Calculated properties

Q: What does r²SCAN give for Al₃CuPN₅ (space group P2₁)?
A: The shear modulus is 122 GPa and the Young's modulus is 308 GPa.

Task: estimate the r²SCAN result for ScTcC₂ (scandium technetium carbide) (space group R3m).
Answer: shear modulus 174 GPa and Young's modulus 427 GPa

Task: estimate the r²SCAN result for ScPdSi (space group Pnma).
Answer: shear modulus 52 GPa and Young's modulus 137 GPa

Q: What does r²SCAN give for WAlSi (tungsten aluminum silicide) (space group Fdd2)?
A: The shear modulus is 121 GPa and the Young's modulus is 303 GPa.

Q: What does r²SCAN give for Sc₁₄Pb₂N₁₀S₃ (space group P-6m2)?
A: The shear modulus is 96 GPa and the Young's modulus is 231 GPa.

Q: What does r²SCAN give for WSi (tungsten silicide) (space group P2₁3)?
A: The shear modulus is 141 GPa and the Young's modulus is 356 GPa.

Q: What does r²SCAN give for TaLaSrO₄F₂ (space group P-1)?
A: The shear modulus is 51 GPa and the Young's modulus is 133 GPa.

Q: What does r²SCAN give for CsTe₂O₆ (space group R-3m)?
A: The shear modulus is 74 GPa and the Young's modulus is 184 GPa.

Q: What does r2SCAN+rVV10 give for Nd₅B₄C₄S₅ (space group Cmce)?
A: The shear modulus is 67 GPa and the Young's modulus is 169 GPa.

Task: estimate the r²SCAN result for K2MgBeP2 (space group Ibam).
Answer: shear modulus 23 GPa and Young's modulus 56 GPa

Task: estimate the r²SCAN result for NaCa₂Zn₂Ga₉ intermetallic (space group Immm).
Answer: shear modulus 28 GPa and Young's modulus 73 GPa

Q: What does r²SCAN give for Ti₃Mo₄ intermetallic (space group R-3m)?
A: The shear modulus is 40 GPa and the Young's modulus is 113 GPa.

Q: What does r²SCAN give for Gd₅Sr₂As₃Te₄ (space group I4/mmm)?
A: The shear modulus is 35 GPa and the Young's modulus is 87 GPa.

Task: estimate the r2SCAN+U result for CaNiO₃ (calcium nickel oxide) (space group P6₃22).
Answer: shear modulus 58 GPa and Young's modulus 151 GPa

Q: What does r²SCAN give for Y11Ge10 (space group I4/mmm)?
A: The shear modulus is 47 GPa and the Young's modulus is 118 GPa.

Task: estimate the r²SCAN result for CaBi₄Ti₄O₁₅ (CBTi) (space group Cmc2₁).
Answer: shear modulus 59 GPa and Young's modulus 146 GPa

Q: What does r²SCAN give for Ba₃SrTh₄O₁₂ (barium strontium thorium oxide) (space group R3c)?
A: The shear modulus is 49 GPa and the Young's modulus is 128 GPa.

Q: What does r²SCAN give for ScCoRhGa intermetallic (space group F-43m)?
A: The shear modulus is 74 GPa and the Young's modulus is 189 GPa.

Q: What does r²SCAN give for Pd₃Hg intermetallic (space group P6₃/mmc)?
A: The shear modulus is 27 GPa and the Young's modulus is 77 GPa.

Q: What does r²SCAN give for Ti4ON3 (space group R-3m)?
A: The shear modulus is 162 GPa and the Young's modulus is 405 GPa.

Q: What does r²SCAN give for Zr₆Ni₇Sn₆ intermetallic (space group P-4m2)?
A: The shear modulus is 74 GPa and the Young's modulus is 187 GPa.

Task: estimate the r2SCAN+U+rVV10 result for Cu(NO₃)₂ (cupric nitrate) (space group I4₁/a).
Answer: shear modulus 6 GPa and Young's modulus 17 GPa

Task: estimate the r²SCAN result for Zr₃Pb₂C₂ (zirconium lead carbide) (space group P-3m1).
Answer: shear modulus 57.7 GPa and Young's modulus 142 GPa

Task: estimate the r²SCAN result for Sc₂CuSi₂ (scandium copper silicide) (space group P4/mbm).
Answer: shear modulus 75 GPa and Young's modulus 184 GPa

Experimentally, Zr (P63/mmc) has a shear modulus of 36.8 GPa. Experimentally, Zr (hcp, P63/mmc) has a Young's modulus of 96 GPa.
Task: estimate the r²SCAN result for fcc zirconium.
Answer: shear modulus 33 GPa and Young's modulus 88 GPa

Task: estimate the r²SCAN result for RbCu₂PaS₄ (rubidium copper protactinium sulfide) (space group Cmcm).
Answer: shear modulus 18 GPa and Young's modulus 45 GPa

Q: What does r²SCAN give for Sc₄Ta₂C₅ (scandium tantalum carbide) (space group C2/m)?
A: The shear modulus is 135 GPa and the Young's modulus is 323 GPa.

Task: estimate the r²SCAN result for AlSF (space group P42/mmc).
Answer: shear modulus 79 GPa and Young's modulus 196 GPa

Task: estimate the r2SCAN+rVV10 result for Al₁₆Sb₁₉ (aluminum antimonide) (space group R3).
Answer: shear modulus 28 GPa and Young's modulus 72 GPa

Task: estimate the r2SCAN+rVV10 result for AgZn2AlTe4 (space group I-42m).
Answer: shear modulus 21 GPa and Young's modulus 55 GPa

Task: estimate the GGA-PBEsol result for Hf₃NbC₄ (hafnium niobium carbide) (space group P6₃/mmc).
Answer: shear modulus 194 GPa and Young's modulus 468 GPa

Q: What does r²SCAN give for TiBeGe (space group P63/mmc)?
A: The shear modulus is 98 GPa and the Young's modulus is 235 GPa.